formula	symmetry	functional	ε(0)
V2Ba2Te2O11	No. 11	r²SCAN	16.2
AlInAg2Te4	No. 82	r2SCAN and r2SCAN+rVV10	10.7
Rb2Ca2Si3O9	Pc	r²SCAN	6.7
MnNaK2O4	No. 70	r2SCAN+U and HSE06	9.4
MnTi3V2(PO4)6	R3	r2SCAN+U and HSE06	10.6
AgInGeTe4	I-4	r2SCAN and r2SCAN+rVV10	13.7
K2Al2Sb2O7	P-3m1	r²SCAN	7.1
GaScZnO4	No. 160	r²SCAN	14.5